DFT results

[DFT-HSE06] wurtzite-kesterite copper zinc silicon sulfide, (001) biaxial strain, ε_∥ = -4.5%, ε_⊥ = 0: average nearest-neighbor distance = 2.151 Å, shortest S–neighbor distance in the first coordination shell = 2.093 Å, maximum distance from S to its first-shell neighbors = 2.297 Å
[DFT-r2SCAN] triclinic CuY3Se6 [P-1], +3% strain along [001], no Poisson relaxation: average nearest-neighbor distance = 2.640 Å, shortest Y–neighbor distance in the first coordination shell = 2.856 Å, maximum distance from Y to its first-shell neighbors = 3.067 Å
[DFT-r2SCAN] PtCo2CuRuAl5 [Cm], +3% uniaxial strain along [010], other dimensions held: average nearest-neighbor distance = 2.457 Å, shortest Al–neighbor distance in the first coordination shell = 2.354 Å, maximum distance from Al to its first-shell neighbors = 3.109 Å
[DFT-r2SCAN] orthorhombic InHf2Si2 [Immm], at the lattice parameters of Hf2AlSi2: average nearest-neighbor distance = 2.504 Å, mean distance d_avg of the 4 nearest atoms from the In site = 2.534 Å
[DFT-HSE06] tetragonal bismuth oxyselenide [I4/mmm], sheared by +1.5% between the [001] and [100] axes: average nearest-neighbor distance = 2.484 Å, shortest Se–neighbor distance in the first coordination shell = 3.248 Å, maximum distance from Se to its first-shell neighbors = 3.876 Å
[DFT-r2SCAN] hexagonal AlZn2Y [P63/mmc], at the lattice parameters of YPd2Al: average nearest-neighbor distance = 2.705 Å, mean distance d_avg of the 11 nearest atoms from the Zn site = 2.876 Å
[r2SCAN+rVV10] orthorhombic BTe [Fmm2], sheared by +2.25% between the [010] and [100] axes: average nearest-neighbor distance = 2.006 Å, shortest Te–neighbor distance in the first coordination shell = 2.302 Å, maximum distance from Te to its first-shell neighbors = 2.304 Å
[DFT-r2SCAN] Ga3Sc5N7P [P3m1], on the lattice of Ga3Al5N7P: average nearest-neighbor distance = 1.934 Å, d_avg (Sc site to first-shell neighbours) = 1.966 Å